DFT results

MACE-MPA-0 (machine-learned potential) gives Pb4S2TeSe (Fmm2) a highest zone-centre vibration of the computed cell of 174.7 cm⁻¹ and an energy of mixing from Pb2STe and Pb2SSe in the Pmm2 structure of 8.305 meV/atom. SevenNet-l3i5 (machine-learned potential) gives Sr3CaSc2Ru2O12 (R3) a highest zone-centre vibration of the computed cell of 750.1 cm⁻¹ and an energy of mixing from Sr2ScRuO6 and Ca2ScRuO6 in the R-3 structure of 5.009 meV/atom. revPBE+D3(BJ) predicts that an ultrathin sheet of AlB2N3 has a highest zone-centre vibration of the computed cell of 1175 cm⁻¹. PW91 gives Ca2OsH6 (Fm-3m) a highest zone-centre vibration of the computed cell of 1928 cm⁻¹. rev-vdW-DF2 gives ordered ZnSe0.75S0.25 (P-43m) a highest zone-centre vibration of the computed cell of 288.9 cm⁻¹ and an energy of mixing from ZnS and ZnSe in the F-43m structure of 4.867 meV/atom. DFT-r2SCAN gives MgCd2O3 (Cm) a highest zone-centre vibration of the computed cell of 589.0 cm⁻¹. MACE-MPA-0 (machine-learned potential) gives ordered Mg0.25Zn0.75O (Pm-3m) a highest zone-centre vibration of the computed cell of 445.4 cm⁻¹ and an energy of mixing from ZnO and MgO in the Fm-3m structure of -5.981 meV/atom. Stillinger-Weber (force field) predicts that ordered HgTe0.5Se0.5 (P-4m2) has a highest zone-centre vibration of the computed cell of 205.3 cm⁻¹ and an energy of mixing from HgSe and HgTe in the F-43m structure of 8.210 meV/atom. DFT-PBEsol predicts that a sheet of MoW3Te8 has a highest zone-centre vibration of the computed cell of 281.4 cm⁻¹. MACE-MPA-0 (machine-learned potential) predicts that an ultrathin sheet of ordered GeSe0.25S0.75 has a highest zone-centre vibration of the computed cell of 289.6 cm⁻¹ and an energy of mixing from GeSe and GeS as such sheets of 3.197 meV/atom. DFT-PBEsol predicts that ordered AlP0.5Sb0.5 (Cm) has a highest zone-centre vibration of the computed cell of 413.7 cm⁻¹. PBE+D3(BJ) gives KAlTe2 (I4/mcm) a highest zone-centre vibration of the computed cell of 338.6 cm⁻¹.